Calculated properties

HSE06 ΔSCF run on Si3N4/Al0.25Ga0.75N (polar faces), N atom (bonded to 1 H at 1.03 Å, 2 Si at 1.90 to 1.91 Å and 1 Ga at 2.12 Å; 4.0 Å from the defect's centre; 1.4 Å into the amorphous Si3N4 from the interface at the metal face (0001) of Al0.25Ga0.75N) at a Ga dangling bond (backed by three N) (charge +1; 1.1 Å into the Al0.25Ga0.75N from the interface at the metal face (0001) of Al0.25Ga0.75N) in a stack (remark: atoms' shifts narrowly missed their lab check; one small model of the interface; includes this model's interface dipole) finished: E_B(N 1s) − ⟨E_B⟩(N 1s inside defect-free Al0.25Ga0.75N) = 2.15 eV
HSE06 ΔSCF run on Si(001) with an overlayer of Si2N2O, N atom (bonded to 2 Si at 1.66 to 1.69 Å with an angle of 138°; 3.5 Å from the defect's centre; 0.3 Å into the Si from the interface) at an N vacancy (charge -1; 3.2 Å into the amorphous Si2N2O from the interface) in a stack (remark: atoms' shifts narrowly missed their lab check; one small model of the interface; includes this model's interface dipole) finished: ΔE_B(N 1s) referenced to the average line position inside the a-Si2N2O layer without the defect = -2.57 eV
HSE06 ΔSCF on r2SCAN+rVV10 geometries run on adsorbate-free β-Ga2O3(010), N atom (in C6H18HfN3; bonded to 2 C and Hf) of the adsorbed product of the step Hf(NMe2)4 → Hf(NMe2)3* + NMe2*, adsorbed at a surface density of 0.73 × 10¹⁴ per cm² (remark: not checked against measurements; the surface is metastable, as it has a lower form; the product may have lower forms) finished: N 1s CLS vs. the N site with one Hf and 2 C as bonded neighbours in gas-phase TDMAHf = 0.93 eV
RPBE ΔSCF on r2SCAN+rVV10 geometries run on Ru(0001) slab with H adatoms in threefold fcc sites at full monolayer coverage, N atom (bonded to 2 C and Si; N-C 1.48 Å, N-Si 1.77 Å) of intact adsorbed SiH2(NEt2)2, adsorbed at a surface density of 0.63 × 10¹⁴ per cm² (remark: not checked against measurements; at best metastable, as a reacted form is lower) finished: core-level N 1s binding-energy shift (relative to N bonded to 2 C and Si in gaseous SiH2(NEt2)2, after adding the adsorbate-free surface's work function) = -0.52 eV
HSE06 ΔSCF on r2SCAN+rVV10 geometries run on bare (100)-oriented germanium surface with asymmetric dimers in a primitive (2×2) pattern, N atom (in H3N2; bonded to 2 H and N, and to Ge of the surface) of the adsorbed product of the step N2H4 → NHNH2* + H* (N2H4 dissociates at a bond to H), adsorbed at a surface density of 0.78 × 10¹⁴ per cm² (remark: not checked against measurements; the product may have lower forms) finished: N 1s core-level shift with respect to N bound to 2 H and another N in gaseous N2H4 = 0.07 eV
PBEsol ΔSCF on HSE06 geometries run on Si(001) with an overlayer of Si3N4, N atom (bonded to 1 H at 1.01 Å and 2 Si at 1.72 to 1.73 Å; bonded to the added H; 0.4 Å into the amorphous Si3N4 from the interface) at interstitial H (charge 0; spin moment 1 μB; 0.3 Å into the Si from the interface) in a stack (remark: atoms' shifts narrowly missed their lab check; one small model of the interface; the mean of any spin-split line; the H stays a proton, with its electrons on the stack's own atoms) finished: ΔE_B(N 1s) referenced to the average line position inside the a-Si3N4 layer without the defect = -0.21 eV
PBEsol ΔSCF on r2SCAN+rVV10 geometries run on clean (110)-oriented GaAs surface, N atom (in FN; bonded to F, and to As and Ga of the surface) of reacted NF3 (split into FN (on As and Ga) and 2 × F (on Ga)), adsorbed at a surface density of 0.74 × 10¹⁴ per cm² (remark: not checked against measurements; other products may be lower; less sure, as electrons probably drifted into a level that the hole pulls down) finished: N 1s binding energy shift relative to N bonded to 3 F in gas-phase NF3 = -10.03 eV
r2SCAN ΔSCF on r2SCAN+rVV10 geometries run on bare (11-20) face of 4H-SiC, N atom (bonded to 2 C, and to Si of the surface) of intact adsorbed pyridine, adsorbed at a surface density of 0.93 × 10¹⁴ per cm² (remark: not checked against measurements) finished: N 1s BE shift from N bonded to 2 C in gaseous pyridine = -1.66 eV, initial-state part of the N 1s shift (relative to N bonded to 2 C in gaseous pyridine) = 0.42 eV, final-state (screening) part of the N 1s shift (relative to N bonded to 2 C in gaseous pyridine) = -2.08 eV
r2SCAN ΔSCF run on h-BN [P63/mmc], B on N's site next to Mg on B's site, at the measured lattice, charge -1, atom: N with 2 B at 1.39 to 1.40 Å and 1 Mg at 1.93 Å, 1.6 Å from the defect (remark: such values missed their lab check) finished: N 1s core-level shift relative to the perfect crystal = -2.89 eV, initial-state N 1s binding-energy shift with respect to the pristine crystal = -2.66 eV, screening contribution to the N 1s binding-energy shift with respect to the pristine crystal = -0.23 eV
r2SCAN ΔSCF on r2SCAN+rVV10 geometries run on hydroxylated (0001) surface of α-Al2O3 with OH coverages of 5.1 nm⁻² (terminal) and 5.1 nm⁻² (bridging), N atom (in C9H17N2Zr; bonded to 2 C and Zr; one of 2 alike) of the adsorbed product of the step O-H* + ZrCp(NMe2)3 → O-Zr(C5H5)(NMe2)2* + HNMe2, adsorbed at a surface density of 0.73 × 10¹⁴ per cm² (remark: not checked against measurements; the product may have lower forms) finished: N 1s core-level binding-energy shift relative to N bonded to 2 C and Zr in gaseous ZrCp(NMe2)3, averaged over 3 such atoms = 1.09 eV, initial-state part of the N 1s shift (relative to N bonded to 2 C and Zr in gaseous ZrCp(NMe2)3, a mean over 3 such atoms) = 1.74 eV, final-state (screening) part of the N 1s shift (relative to N bonded to 2 C and Zr in gaseous ZrCp(NMe2)3, a mean over 3 such atoms) = -0.65 eV
HSE06 ΔSCF on r2SCAN+rVV10 geometries run on β-Si3N4(0001) surface with 6.0 OH and 6.0 NH groups per nm², N atom (in C8H25N4Zr; bonded to 2 C and Zr; accepting an H bond from O; one of 3 alike) of reacted Zr(NMe2)4 (turned into C8H25N4Zr (with H from the slab, on O)), adsorbed at a surface density of 0.67 × 10¹⁴ per cm² (remark: not checked against measurements; the surface is metastable, as it has a lower form; other products may be lower) finished: N 1s BE shift vs. N bonded to 2 C and Zr in TDMAZ vapor = 0.53 eV
PBEsol ΔSCF on r2SCAN+rVV10 geometries run on monoclinic ZrO2(-111) hydroxylated to 4.5 bridged OH groups/nm², N atom (bonded to 2 C) of intact adsorbed 1,2,4-triazole, adsorbed at a surface density of 0.75 × 10¹⁴ per cm² (remark: not checked against measurements) finished: core-level N 1s binding-energy shift (relative to N bonded to 2 C in gaseous triazole) = -0.91 eV
RPBE ΔSCF on r2SCAN+rVV10 geometries run on clean c-TaN(100) with a distorted structure, N atom (bonded to 2 C and Zr) of intact adsorbed Zr(NEtMe)4, adsorbed at a surface density of 0.65 × 10¹⁴ per cm² (remark: not checked against measurements; the thin slab distorts; the surface is metastable, as it has a lower form; the slab is probably too thin, so it may be 0.4 eV off; the hole is probably overscreened in this small cell; a charge-transfer final state, so the main line may lie higher) finished: core-level N 1s binding-energy shift (relative to N bonded to 2 C and Zr in gaseous Zr(NEtMe)4, after adding the adsorbate-free surface's work function) = -0.69 eV
r2SCAN ΔSCF run on hexagonal GaN, pair made of Ga-site B and Ga-site Ca, charge -1, atom: N with 1 B at 1.46 Å, 2 Ga at 1.94 Å and 1 Ca at 2.28 Å, 1.5 Å from the defect (remark: such values missed their lab check) finished: N 1s core-level shift relative to the perfect crystal = -0.70 eV, initial-state N 1s binding-energy shift with respect to the pristine crystal = -0.99 eV, screening contribution to the N 1s binding-energy shift with respect to the pristine crystal = 0.29 eV
r2SCAN ΔSCF run on zinc blende GaP [F-43m, No. 216], pair made of P-site N and P-site Te, charge +1, atom: N with 4 Ga at 2.01 to 2.07 Å, part of the defect (remark: such values missed their lab check; one k-point can split like atoms by about 0.3 eV) finished: N 1s binding energy minus that of nitrogen substituting for phosphorus in charge state 0 = 0.33 eV, initial-state contribution to the N 1s core-level shift relative to substitutional N on the P site in charge state 0 = 0.33 eV, final-state contribution to the N 1s core-level shift relative to N on the P site in charge state 0 = 0.00 eV
HSE06 ΔSCF run on SiO2/GaN (polar faces), N atom (bonded to 1 Ge at 1.89 Å and 3 Ga at 1.91 to 1.98 Å; bonded to the added Ge; 1.6 Å into the GaN from the interface at the Ga face (0001) of GaN) at a Ga dangling bond (backed by three N) with Ge in place of the Ga (charge +1; spin moment 1 μB; 0.7 Å into the GaN from the interface at the Ga face (0001) of GaN) in a stack (remark: atoms' shifts narrowly missed their lab check; one small model of the interface; the mean of any spin-split line) finished: E_B(N 1s) − ⟨E_B⟩(N 1s inside defect-free GaN) = 0.55 eV